DFT results

TiMgO3 (No. 155), R32 order with 12% unlike pairs / PBE0 / theoretical band gap 3.11 eV; vs experiment: TiMgO3 (geikielite, R-3): band gap = 3.7 eV